Computed values

With GW (G0W0 from r2SCAN), we obtain for SrPtO3 in Cmcm a computed E_g (direct) of 2.80 eV, a renormalisation factor Z at the valence-band maximum of 0.74, a Z(CBM) of 0.76, a computed E_gap with SO coupling of 2.82 eV and a computed SOC-corrected minimum direct gap of 2.84 eV.